Simulation summary

AcMoGeO6 (P312), neutral Mo interstitial, 27-atom cell by PBEsol -> DOS near E_F (about ±0.4 eV) 0.465 states/eV per atom, spin polarization near the Fermi level 22.72 %, total magnetic moment per cell 4.755 Bohr magnetons, largest local spin magnetic moment μ_spin 1.094 Bohr magnetons
(10-10) Mg3RhPt2In3 surface (P-62m), 13.3 Å film by r²SCAN -> DOS near E_F (about ±0.2 eV) 0.458 states/eV per atom
Ga4Al2AsSb5 (P1), Sn on the Ga site (next to 4 Sb), 1 in 12 by HSE06 (remark: doubtful: it includes the strain energy of another functional's geometry) -> substitution energy 1.43 eV
Zr2InAl (P4/mmm), neutral antisite Al on the In sublattice, 32-atom cell by r²SCAN -> mean outward NN displacement Δr around the defect -0.030 Å, largest atomic shift in the host crystal 0.049 Å
Ni5Ga2Sb (I4/mmm), neutral Sb vacancy defect, 32-atom cell by HSE06 -> DOS near E_F (about ±0.4 eV) 0.371 states/eV per atom
Zr2CuTe4 (Fd-3m), neutral antisite Zr on the Cu sublattice, 28-atom cell, from the pure elements by SevenNet-l3i5 (machine-learned potential) -> formation enthalpy -0.07 eV
(11-20) Mg2Cd3S5 surface (R-3m), 3.8 Å film by r2SCAN+D4 -> VBM depth below vacuum 5.73 eV
(100) Cs2IrCl4Br2 surface (I4/mmm), 3.7 Å film by CHGNet 0.3.0 (machine-learned potential) -> specific surface energy 0.08 J/m^2
(101) U2SbN2 surface (I4/mmm), 10.9 Å film by r²SCAN (remark: doubtful: it includes the strain energy of another functional's geometry) -> specific surface energy 1.22 J/m^2
(11-20) Ba2SrZn2Ga2 surface (R-3m), 6.7 Å film by HISS (remark: doubtful: it includes the strain energy of another functional's geometry) -> specific surface energy 0.62 J/m^2
Zr4S2Se5Te (P3m1), As on the S site (site 1 of 2), 1 in 6 by LDA (remark: doubtful: it includes the strain energy of another functional's geometry) -> substitution energy 2.45 eV
(11-20) BaZn2Al surface (R3m), 6.5 Å film by PBEsol (remark: doubtful) -> DOS near E_F (about ±0.2 eV) 0.731 states/eV per atom
Ba3LaSn2O9 (P-3m1), neutral La-on-Ba antisite (site 2 of 2), 30-atom cell by r²SCAN -> DOS near E_F (about ±0.4 eV) 0.595 states/eV per atom
(10-10) BaCu2Al surface (R-3m), 12.3 Å film by HSE06 (remark: doubtful) -> DOS near E_F (about ±0.2 eV) 0.408 states/eV per atom
Ba3ScTa2O9 (P-3m1), N substituting for O (next to 2 Ta), 1 in 18 by LDA -> DOS near E_F (about ±0.4 eV) 0.147 states/eV per atom
LaPdSi (I41md) by LDA -> DOS near E_F (about ±0.2 eV) 0.625 states/eV per atom